{"formula": "bare W(110)", "case": "dichlorobis(cyclopentadienyl)hafnium adsorbed on a full inhibitor layer of butanethiol (bound by BuSH → C4H9S* + ½ H2; 6.1 per nm²), less one molecule per cell,, 1.48 nm² cell", "xc": "transition-state theory on optB88-vdW//r2SCAN+rVV10", "remark": "not checked against measurements; the reference layer relaxed to a lower form; with estimated vibrations", "Arrhenius activation energy of molecular desorption (250 °C) [eV]": 0.72, "log10 of the rate constant of molecular desorption in s⁻¹ (150 °C)": 9.0, "log10 of the rate constant of molecular desorption in s⁻¹ (250 °C)": 10.7, "log10 of the rate constant of molecular desorption in s⁻¹ (350 °C)": 11.8}
{"formula": "bare Ru(0001)", "case": "reaction [C2H5S]* + Hf(NMe2)4 → NMe2* + [C2H5S]Hf(NMe2)3 (Hf(NMe2)4 = tetrakis(dimethylamido)hafnium) at a full inhibitor layer of diethyl disulfide (bound by Et2S2 → 2 C2H5S*; 2.5 per nm²), less one molecule per cell,, 1.57 nm² cell, gas at 10 Pa", "xc": "transition-state theory on rev-vdW-DF2//r2SCAN+rVV10", "remark": "not checked against measurements; an unconfirmed saddle; with estimated vibrations", "log10 of the rate constant of the reaction from the adsorbed state in s⁻¹ (250 °C)": 4.1}